Calculated properties

Q: What does DFT (LDA) give for the neutral Te vacancy (site 5 of 6) in SnGe6STe6 (Cm) (42-atom host supercell, chemical potentials taken from the elemental phases) (remark: doubtful: it includes the strain energy of another functional's geometry)?
A: The ΔEf is 2.05 eV.

Q: What does r²SCAN+D3(BJ)-ATM give for the neutral Ba vacancy in Ba2SrHf2O7 (I4/mmm) (24-atom host supercell, chemical potentials taken from the elemental phases) (remark: doubtful: it includes the strain energy of another functional's geometry)?
A: The ΔEf is 9.34 eV.

Q: What does hybrid DFT (HSE06) give for a neutral In-on-Ga antisite (site 1 of 2) in In3Ga2P4As (Cm) (30-atom cell, from the pure elements) (remark: doubtful: it includes the strain energy of another functional's geometry)?
A: The ΔEf is 0.30 eV.

Task: estimate the MACE-MPA-0 (machine-learned potential) result for neutral antisite Sc on the La sublattice in Mg6LaSc (P4/mmm) (32-atom host supercell, chemical potentials taken from the elemental phases).
Answer: ΔEf 0.48 eV

Task: estimate the HSE06+D3(BJ) result for the neutral In vacancy in InHS (P-1) (24-atom host supercell, chemical potentials taken from the elemental phases) (remark: doubtful: it includes the strain energy of another functional's geometry).
Answer: ΔEf 3.31 eV

Q: What does DFT (r2SCAN) give for a neutral Ta interstitial in NaTaN2 (I-42d) (32-atom cell, from the pure elements)?
A: The ΔEf is 4.13 eV.

Q: What does hybrid DFT (HSE06) give for the neutral Zn vacancy (5-fold site) in Ba2Au4Zn3Ga (P-4m2) (30-atom host supercell, chemical potentials taken from the elemental phases) (remark: doubtful: it includes the strain energy of another functional's geometry)?
A: The ΔEf is 0.51 eV.

Task: estimate the DFT (PBEsol) result for a neutral Zn vacancy (site 1 of 3) in HgZn2S3 (Pmm2) (48-atom cell, from the pure elements).
Answer: ΔEf 3.46 eV

Task: estimate the SevenNet-l3i5 (machine-learned potential) result for the neutral O vacancy in Ti4C3O (Cmmm) (32-atom host supercell, chemical potentials taken from the elemental phases).
Answer: ΔEf 4.47 eV

Task: estimate the WC result for neutral antisite Ca on the Au sublattice (site 1 of 3) in Ca6Au5Cu (Cmmm) (36-atom host supercell, chemical potentials taken from the elemental phases) (remark: doubtful: it includes the strain energy of another functional's geometry).
Answer: ΔEf 1.64 eV

Task: estimate the DFT (r2SCAN) result for the neutral Li vacancy (3-fold site) in anticotunnite lithium sulfide (Li-rich environment, 48 atoms per supercell).
Answer: ΔEf 3.33 eV

Task: estimate the PET-OMat-S (machine-learned potential) result for neutral antisite Zn on the Pt sublattice (7-fold site) in Ba3Pt4Zn7 (P-1) (28-atom host supercell, chemical potentials taken from the elemental phases).
Answer: ΔEf 1.36 eV

Task: estimate the DFT (PBEsol) result for the neutral Bi vacancy in RbInBiH (R3m) (32-atom host supercell, chemical potentials taken from the elemental phases).
Answer: ΔEf 1.78 eV

Task: estimate the hybrid DFT (HSE06) result for the neutral S vacancy (site 2 of 2) in Pb2CdS3 (Immm) (30-atom host supercell, chemical potentials taken from the elemental phases) (remark: doubtful: it includes the strain energy of another functional's geometry).
Answer: ΔEf 2.34 eV

Task: estimate the hybrid DFT (HSE06) result for the neutral N vacancy in calcium nitride hydride (Ca2NH) (Fd-3m) (32-atom host supercell, chemical potentials taken from the elemental phases) (remark: doubtful: it includes the strain energy of another functional's geometry).
Answer: ΔEf 3.14 eV

Q: What does hybrid DFT (HSE06) give for the neutral Ti vacancy in TiIr2Cu (P4/mmm) (32-atom host supercell, chemical potentials taken from the elemental phases) (remark: doubtful: it includes the strain energy of another functional's geometry)?
A: The ΔEf is 5.30 eV.